Simulation summary

With DFT-HSE06, we obtain for K2SiAsP (Ima2) (remark: doubtful: it includes the strain energy of another functional's geometry) an energy relative to the composition-weighted average of K2SiP2 and K2SiAs2 in their Ibam forms of 2.832 meV per atom.